{"compound": "α-cristobalite SiO2 (101) with silanol number α_OH = 4.9 nm⁻² (single silanols)", "system": "N atom (in C4H12N2Si; bonded to 2 C and Si) of the adsorbed product of the step O-SiH(NMe2)2* + H → O-Si(NMe2)2* + H2 (earlier: SiH(NMe2)3 binds at O-H and loses NMe2 as HNMe2), 0.61 nm⁻² coverage", "method": "HSE06 ΔSCF on r2SCAN+rVV10 geometries", "remark": "not checked against measurements; the product may have lower forms", "N 1s binding energy shift with respect to N bound to 2 C and one Si in gaseous tris(dimethylamino)silane [eV]": 0.36}
{"compound": "EtCOOH adsorbed on Si(100)-(2×1), with one Cl on each dimer atom", "system": "coverage 0.85 per nm², reacted: 1 of its O on 1 Si, 1 of its C on 1 Si, inserted into a surface bond, and in the surface 1 Si-Si bond opened", "method": "rev-vdW-DF2//r2SCAN+rVV10", "remark": "not checked against measurements; other products may be lower", "E_ads for reactive adsorption from the gas phase (negative if exothermic) [eV]": -0.19}
{"compound": "amorphous form of InGaZnO4", "system": "nearest metal to an H on metal at an O vacancy holding two H (charge +2)", "method": "r2SCAN ΔSCF", "remark": "not checked against measurements; a learned potential made the glass; without the cell's charged background, about 0.2 eV higher per unit of positive charge; some sites aren't minima in HSE06", "mean In 3d core-level binding-energy shift over 4 In sites (relative to the In mean in the defect-free film) [eV]": 0.28, "In 3d binding energy minus its mean value in the defect-free film (minimum over 4 In sites) [eV]": 0.03, "In 3d chemical shift with respect to the average In 3d binding energy in the defect-free film, highest of 4 sites where that atom is indium [eV]": 0.52}
{"compound": "bare monoclinic HfO2(-111) substrate", "system": "ordered monolayer of the thiol C11H24S (R-SH → RS* + H*, R = undecyl, H* on a surface anion)", "method": "rev-vdW-DF2", "remark": "not checked against measurements; a small difference, which magnifies errors; at one density or more, protons moved, so the layer isn't quite the equation's product", "reaction energy per additional molecule as coverage goes from 2.29 to 4.58 nm⁻² (negative if favourable) [eV]": -1.6}
{"compound": "dissociation of adsorbed MoOBr into adsorbed MoBr and O on Mo(321)", "method": "r2SCAN+rVV10//rev-vdW-DF2", "remark": "the same calculation in rev-vdW-DF2 missed its lab check; the barrier may be far too high, as the path may not begin at the reactant's lowest pose", "intrinsic activation energy of the surface step, from the adsorbed reactant [eV]": 0.63}
{"compound": "SiMe3F adsorbed on Ru(0001), with a quarter layer of O in hcp hollows (2×2)", "system": "molecularly adsorbed at 0.99 per nm²", "method": "r2SCAN+rVV10", "total Bader charge summed over the adsorbate atoms, net of nuclear charge [e]": 0.01, "ΔΦ [eV]": -1.04}
{"compound": "a 2-atom Mo cluster on β-Si3N4(10-10) with 4.5 NH2 and 4.5 NH per nm²", "system": "lowest heaped or upright form", "method": "r2SCAN+rVV10", "remark": "may include a change of the surface itself", "min. d(Mo–Mo), intracluster [Å]": 2.00, "distance to the nearest surface N atom [Å]": 2.44, "net atomic charge summed over the cluster, Bader method [e]": 0.07, "Hirshfeld net spin population N↑ − N↓ of the cluster [μ_B]": 0.2, "cluster–support adhesion energy, E_adh (gas-phase cluster fixed in the adsorbed geometry as reference, positive for binding) [eV]": 1.73}
{"compound": "orthorhombic disilicon dinitride oxide", "space_group": "Cmc21", "system": "Cu_Si", "method": "DD-RSH-CAM", "Cu–O nearest-neighbour bond length for charge +1 [Å]": 1.78, "magnitude of the Cu displacement from its lattice site for defect charge +1 [Å]": 0.31, "Cu–O nearest-neighbour bond length for charge 0 [Å]": 1.80, "magnitude of the Cu displacement from its lattice site for defect charge 0 [Å]": 0.32, "Cu–O nearest-neighbour bond length for charge -1 [Å]": 1.80, "magnitude of the Cu displacement from its lattice site for defect charge -1 [Å]": 0.13}